Simulation summary

chalcopyrite cadmium germanium arsenide
functional: PET-MAD scaled to r2SCAN+rVV10, in a cluster expansion on structures that the potential relaxed and DFT didn't
order–disorder transition temperature: 2323 K
T for full site disorder (MLIP-based CE, DFT-scaled): 2358 K
antisite concentration at 1000 K from a DFT-scaled cluster expansion of a machine-learned potential: 0.0 %
ordering energy from an MLIP-based cluster expansion, scaled to DFT: 97 meV per atom